Computed values

PtAgCuAl3 [No. 25], neutral missing aluminum atom (site 1 of 3), 24-atom supercell, referenced to the pure elements by r2SCAN+SOC (remark: doubtful) -> formation energy E_f 2.49 eV
Sc4BiTeSe2 [No. 119] by r²SCAN -> electronic DOS in a window of about ±0.4 eV centered on the Fermi energy 0.586 states/eV per atom, mixing energy relative to Sc4BiTe3 and Sc4BiSe3 in the I4/mmm structure 10.72 meV/atom